{"compound": "Sr3Ga3SbSi2O14", "space_group": "#150", "method": "HSE06", "ΔH_f [eV atom⁻¹]": -2.56}
{"compound": "Cd2Sn2As3P", "space_group": "C2", "method": "r²SCAN", "ΔH_f [eV atom⁻¹]": -0.19}
{"compound": "Sr2Zr7O16", "space_group": "R-3", "system": "interstitial Ni", "method": "r²SCAN, against HSE06's band edges", "donor energy level below the bottom of the conduction band [eV]": 2.39, "deepest defect level measured from the nearest band edge [eV]": 2.81, "acceptor ionization energy [eV]": 4.75}
{"compound": "Sr3GeS4", "space_group": "#160", "method": "r²SCAN+rVV10", "shear elastic modulus [GPa]": 25, "Young's modulus (Y) [GPa]": 63}
{"compound": "Ba3Mo2O9", "space_group": "R-3c", "method": "r²SCAN", "self-trapped hole level depth [eV]": 2.12, "self-trapping energy E_ST of a hole [eV]": 0.802}
{"compound": "rock-salt PbTe", "space_group": "Fm-3m", "system": "(110) surface", "method": "r²SCAN+rVV10", "γ_surf [J/m²]": 0.44}
{"compound": "Pb15SbSe16", "space_group": "#229", "method": "r²SCAN+rVV10", "total magnetic moment per atom [Bohr magnetons per atom]": 0.00}
{"compound": "BaYFe2O5", "space_group": "#51", "method": "r²SCAN+U", "total magnetic moment per atom [Bohr magnetons per atom]": 0.00}
{"compound": "Ti5Re4Zn", "space_group": "#123", "method": "r²SCAN", "total magnetic moment per atom [Bohr magnetons per atom]": 0.00}
{"compound": "HfZr2Ge2", "space_group": "#127", "system": "(221) face", "method": "r²SCAN+rVV10", "workfunction [eV]": 3.97}
{"compound": "Os5ZnSi4", "space_group": "#123", "method": "r²SCAN", "total magnetic moment per atom [Bohr magnetons per atom]": 0.00}
{"compound": "GeNb2O6", "space_group": "C2/c", "system": "N on O's site", "method": "the study of a defect (r²SCAN, against HSE06's band edges)", "ΔE_f of the defect at midgap under optimal growth conditions for its formation [eV]": 1.97}
{"compound": "Mg3Au2Hg", "space_group": "#123", "system": "(001) face", "method": "r²SCAN", "workfunction [eV]": 4.13}
{"compound": "Ga15SbTe8Se32", "space_group": "#82", "system": "(101) face", "method": "r²SCAN", "γ_surf [J/m²]": 0.26}
{"compound": "BiZnVO5", "space_group": "#14", "method": "HSE06 (on a learned potential's structures, which DFT didn't relax again where its forces were small, with any size correction from that potential's own relaxations, and in HSE06's lattice)", "copper interstitial migration energy along the most favorable pathway (HSE06) [eV]": 0.538}
{"compound": "CdGa4Sb4S", "space_group": "R3m", "method": "the study of doping limits (r²SCAN+rVV10, against HSE06's band edges)", "depth of the n-type pinning level below the bottom of the conduction band [eV]": -0.033, "Fermi-level limit for hole doping, measured upward from the top of the valence band [eV]": -0.61}
{"compound": "LiCu3", "space_group": "#139", "system": "(001) face", "method": "r²SCAN", "γ_surf [J/m²]": 1.36}
{"compound": "Ba2AgGa7", "space_group": "#115", "method": "r²SCAN", "total magnetic moment per atom [Bohr magnetons per atom]": 0.00}
{"compound": "Fe2CoSn", "space_group": "#216", "method": "r²SCAN", "average volume per atom [A^3/atom]": 13.3}
{"compound": "V3C", "space_group": "#63", "system": "(021) face", "method": "r²SCAN", "γ_surf [J/m²]": 2.81}
{"compound": "LiIr3", "space_group": "#44", "system": "(051) face", "method": "r²SCAN", "γ_surf [J/m²]": 2.42}
{"compound": "Nb3As", "space_group": "#223", "system": "(110) face", "method": "r²SCAN", "γ_surf [J/m²]": 1.90}
{"compound": "Y3ThAs4", "space_group": "#65", "method": "r²SCAN+rVV10", "ΔH_f [eV atom⁻¹]": -1.79}
{"compound": "Y3HfO6", "space_group": "#11", "method": "r²SCAN", "average volume per atom [A^3/atom]": 13.1}